Calculated properties

| compound | symmetry | case | method | remark | surface energy γ [J m-2] |
|---|---|---|---|---|---|
| Ni5Ta(100) surface | Cmmm, orthorhombic | 7.2 Å slab | vdW-DF3-opt1 | doubtful: it includes the strain energy of another functional's geometry | 2.82 |
| Cu2Ca2AsSb(11-20) surface | P-6m2, hexagonal | 4.3 Å slab | GGA-PBEsol | - | 0.96 |
| Sc6Ge2PTe3 | C2/m | (010) surface, 17.7 Å film | DFT-LDA | doubtful: it includes the strain energy of another functional's geometry | 1.38 |
| Hf2Ir | I4/mmm | (001) surface, 5.2 Å film | HSE | doubtful: it includes the strain energy of another functional's geometry | 2.31 |
| AgW7(100) surface | Cmmm, orthorhombic | 7.9 Å slab | HISS | doubtful: it includes the strain energy of another functional's geometry | 3.87 |
| NiTi2(101) surface | I4/mmm, tetragonal | 14.2 Å slab | MS1 | doubtful: it includes the strain energy of another functional's geometry | 2.42 |
| CaYCu2Ge2 | P-3m1 | (11-20) surface, 8.4 Å film | WC | doubtful: it includes the strain energy of another functional's geometry | 1.46 |
| FeTaB(10-10) surface | P-62m, hexagonal | 15.3 Å slab | r²SCAN | doubtful: it includes the strain energy of another functional's geometry | 3.53 |